{"compound": "monoclinic Zn2Cd3Sn3O8", "space_group": "C2", "method": "HSE06@PBE", "calculated VBM–CBM gap [eV]": 1.35}